First-principles data

r2SCAN meta-GGA predicts that the (001) surface of Hf2NiGa3 (Cm) (no spin) has a surface energy of 1.73 J/m2.
r2SCAN meta-GGA gives the (11-21) surface of CeCuIn (P-62m) a surface energy of 1.01 J/m2.
r2SCAN meta-GGA gives the (20-23) surface of Mn2Co3Si (P63/mmc) a surface energy of 2.22 J/m2.
r2SCAN meta-GGA predicts that the (001) surface of Ti2Cu3 (I4/mmm) has a surface energy of 1.99 J/m2.
r2SCAN meta-GGA gives the (111) facet of Nb3Co3C (Fd-3m, no. 227) a surface energy of 2.40 J/m2.
r2SCAN meta-GGA gives the (001) facet of TiCr2Ni9 (I4/mmm, no. 139) a surface energy of 2.68 J/m2.
r2SCAN meta-GGA predicts that the (321) facet of bixbyite-type vanadium sesquioxide has a surface energy of 1.47 J/m2.
r2SCAN meta-GGA gives the (010) facet of orthorhombic triiron boride a surface energy of 2.83 J/m2.
r2SCAN meta-GGA predicts that the (100) surface of ScCuAl (Amm2) has a surface energy of 1.54 J/m2.
r2SCAN meta-GGA predicts that the (11-20) surface of FeCo3Al2 (P-3m1) has a surface energy of 2.43 J/m2.
r2SCAN meta-GGA predicts that the (11-2) facet of Ni5Ir (C2/m, no. 12) has a surface energy of 2.11 J/m2.
r2SCAN meta-GGA predicts that the (102) facet of ordered ZnSe0.75S0.25 (I-42m, no. 121) has a surface energy of 0.45 J/m2.